Formula, Symmetry, Theory, Remark, Formation energy from the elements [eV/atom]
InGaP2, "R-3m, rhombohedral", DFT (PBEsol), -, 0.0
Na2AuClBr2, "P3m1, trigonal", DFT (PBE), -, -1.1
Ge2Ga2Te5, "P-3m1, trigonal", PET-OMAD-S (machine-learned potential), doubtful: it includes the strain energy of another functional's geometry, -0.1
TiSSe, "P3m1, trigonal", PBE+D3(BJ), -, -1.3